Computed values

ordered MgHf0.5Ti0.5N2 (space group P2/m, No. 10) by PBEsol → volume 10.4 Å³ per atom
Mg3 S2 Se1 Te3 Zn3 (space group Cm, No. 8) by HSE06 → volume 26.6 Å³ per atom